{"formula": "(Sc, Nb) co-doped SrHfO3 perovskite (1 Sc and 1 Nb on Hf sites per 8 f.u.)", "case": "lowest arrangement found, stress-free, space group P-1, pseudocubic axes a ≤ b ≤ c, single domain at 0 K and fixed strain", "xc": "r2SCAN+rVV10 with PBEsol's Born charges and ε∞", "remark": "not checked against measurements", "b-axis relative permittivity between −1 and +1 MV/cm": 34.3, "induced dipole moment per unit volume along b in a 1 MV/cm field [μC/cm2]": 2.95, "Wst (1 MV/cm, E ∥ b) [J/cm³]": 1.47}
{"formula": "rutile TiO2", "case": "(111) film strained 50% of the way to the lattice of RhO2, space group C2/m, the ideal rutile cell's axes a ≤ b, single domain at 0 K and fixed strain", "xc": "DFT-LDA", "remark": "the same calculation in r2SCAN+rVV10 missed its lab check; its symmetry isn't settled; undoped rutile TiO2 comes out much too soft", "secant permittivity along the film normal between ±1 MV/cm": 244, "out-of-plane induced polarization at 1 MV/cm [μC/cm2]": 21.49, "energy-storage density W at 1 MV/cm normal to the film [J/cm³]": 8.94}
{"formula": "TiO2 in its anatase form", "case": "(100) film at -0.5% biaxial strain, space group Imma, the ideal anatase cell's axes, single domain at 0 K and fixed strain", "xc": "r2SCAN+rVV10 with PBEsol's Born charges and ε∞", "remark": "this method missed its lab check", "secant permittivity along the film normal between ±1 MV/cm": 60.3, "out-of-plane induced polarization at 1 MV/cm [μC/cm2]": 5.25, "energy-storage density W at 1 MV/cm normal to the film [J/cm³]": 2.61}
{"formula": "Ge-substituted rutile TiO2 (1 Ge_Ti per 8-f.u. cell)", "case": "(110)-oriented film under -2% biaxial strain, space group C2/m, axes of the ideal rutile cell with a ≤ b, single domain, 0 K, constant strain", "xc": "r2SCAN+rVV10 with PBEsol's Born charges and ε∞", "remark": "this method missed its lab check; for one orientation of the dopants; undoped rutile TiO2 comes out much too soft", "secant permittivity along the film normal between ±1 MV/cm": 75.8, "out-of-plane induced polarization at 1 MV/cm [μC/cm2]": 6.62, "energy-storage density W at 1 MV/cm normal to the film [J/cm³]": 3.36}
{"formula": "Er-doped rutile TiO2 with 2 Er replacing Ti and 1 O vacancy per 16 formula units", "case": "lowest-energy arrangement identified, unstressed, P1, a ≤ b in the ideal rutile setting, single-domain constant-strain response at 0 K", "xc": "DFT (PBEsol)", "remark": "the same calculation in r2SCAN+rVV10 missed its lab check; the rutile cell can't hold a distortion that may lower it; the field probably drives it into or near another form; the cell is polar, so this may be a frozen ferroelectric's response; undoped rutile TiO2 comes out much too soft", "effective dielectric constant along the c axis over a ±1 MV/cm field range": 207, "field-induced polarization at 1 MV/cm along c (stiffer field polarity) [μC/cm2]": 10.98, "electrostatic energy density stored under a c-axis field of 1 MV/cm in the stiffer sense [J/cm³]": 5.30, "induced dipole moment per unit volume at 1 MV/cm along +c or −c, whichever is dielectrically softer [μC/cm2]": 25.44, "energy storage density at 1 MV/cm in the softer direction along the c axis [J/cm³]": 12.04}
{"formula": "Be-substituted rocksalt MgO (5 Be_Mg per 16-f.u. cell)", "case": "lowest-energy configuration found, zero stress, space group P1, pseudocubic axes a ≤ b ≤ c, single-domain response at 0 K and constant strain", "xc": "DFT (PBEsol)", "remark": "not checked against measurements; the rock-salt cell is probably only metastable; r2SCAN+rVV10 misses the rise in permittivity seen in real (Be,Mg)O films", "effective dielectric constant along the c axis over a ±1 MV/cm field range": 10.5, "c-axis induced polarization at E = 1 MV/cm [μC/cm2]": 0.84, "stored energy density U under an electric field of 1 MV/cm along c [J/cm³]": 0.42}
{"formula": "anatase-phase TiO2 in which tin replaces 1 of the titanium atoms in 8 formula units", "case": "epitaxial (001) film at +2% misfit strain, P-42m symmetry, undistorted anatase axes with a ≤ b, single-domain state at 0 K, strain held fixed", "xc": "DFT-LDA", "remark": "the same calculation in r2SCAN+rVV10 missed its lab check; functionals disagree on whether it's polar", "secant permittivity along the film normal between ±1 MV/cm": 23.4, "out-of-plane induced polarization at 1 MV/cm [μC/cm2]": 1.98, "energy-storage density W at 1 MV/cm normal to the film [J/cm³]": 0.99}
{"formula": "a (111) superlattice of perovskite SrTiO3 and BaZrO3", "case": "3 and 1 cation planes in turn, stress-free, space group P1, pseudocubic axes a ≤ b ≤ c, single domain at 0 K and fixed strain", "xc": "DFT (PBEsol)", "remark": "the same calculation in r2SCAN+rVV10 missed its lab check; functionals disagree on how polar it is; seems to include a switch that may be irreversible; the cell is polar, so this may be a frozen ferroelectric's response; its symmetry isn't settled; omits the quantum motion that keeps real SrTiO3 non-polar", "out-of-plane dielectric constant between fields of ±1 MV/cm": 243, "polarization induced by 1 MV/cm (normal to the layers, in the stiffer sense) [μC/cm²]": 10.50, "energy density stored at 1 MV/cm (normal to the layers, in the stiffer sense) [J/cm³]": 4.55, "polarization induced by 1 MV/cm (normal to the layers, in the softer sense) [μC/cm²]": 32.42, "energy density stored at 1 MV/cm (normal to the layers, in the softer sense) [J/cm³]": 13.97}
{"formula": "perovskite-phase BaSnO3", "case": "(001) film at +3% biaxial strain, space group Fmmm, pseudocubic axes a ≤ b, single domain at 0 K and fixed strain", "xc": "DFT (PBEsol)", "remark": "not checked against measurements; its symmetry isn't settled; the gap is narrow, which makes responses unsure", "secant permittivity along the film normal between ±1 MV/cm": 19.4, "out-of-plane induced polarization at 1 MV/cm [μC/cm2]": 1.63, "energy-storage density W at 1 MV/cm normal to the film [J/cm³]": 0.80}
{"formula": "SrTiO3 perovskite containing 1 strontium vacancy and 1 oxygen vacancy per 8 formula units", "case": "energetically preferred among the configurations studied, no residual stress, space group No. 8 (Cm), a ≤ b ≤ c (pseudocubic), monodomain at 0 K with strain held fixed", "xc": "DFT (PBEsol)", "remark": "the same calculation in r2SCAN+rVV10 missed its lab check; functionals disagree on whether it's polar; seems to include a switch that may be irreversible; the cell is polar, so this may be a frozen ferroelectric's response; omits the quantum motion that keeps real SrTiO3 non-polar", "effective dielectric constant along the c axis over a ±1 MV/cm field range": 168, "field-induced polarization at 1 MV/cm along c (stiffer field polarity) [μC/cm2]": 8.77, "electrostatic energy density stored under a c-axis field of 1 MV/cm in the stiffer sense [J/cm³]": 3.55, "induced dipole moment per unit volume at 1 MV/cm along +c or −c, whichever is dielectrically softer [μC/cm2]": 20.89, "energy storage density at 1 MV/cm in the softer direction along the c axis [J/cm³]": 3.61}
{"formula": "perovskite-phase SrTiO3 with C occupying 1 of the Ti sites in 8 formula units", "case": "stress-free, space group P1, pseudocubic axes a ≤ b ≤ c, single domain at 0 K and fixed strain", "xc": "DFT (PBEsol)", "remark": "the same calculation in r2SCAN+rVV10 missed its lab check; the cell is polar, so this may be a frozen ferroelectric's response; omits the quantum motion that keeps real SrTiO3 non-polar", "ΔD/(ε0 ΔE) along a between E = ±1 MV/cm": 114, "electric-field-induced polarisation at 1 MV/cm along the stiffer of the ±a directions [μC/cm2]": 8.59, "dielectric energy density under 1 MV/cm applied in the less polarizable sense along a [J/cm³]": 3.81, "polarization change ΔP along a under 1 MV/cm applied in the dielectrically softer sense [μC/cm2]": 11.43, "dielectric energy density under 1 MV/cm applied in the more polarizable sense along a [J/cm³]": 4.98}
{"formula": "perovskite-phase SrZrO3 with Ba occupying 4 of the Sr sites in 8 formula units", "case": "one quasi-random cell, stress-free, space group Pmm2, pseudocubic axes a ≤ b ≤ c, single domain at 0 K and fixed strain", "xc": "DFT (PBEsol)", "remark": "not checked against measurements", "ΔD/(ε0 ΔE) along a between E = ±1 MV/cm": 65.5, "field-induced polarization along a at 1 MV/cm [μC/cm2]": 5.71, "stored energy density at 1 MV/cm along a [J/cm³]": 2.73}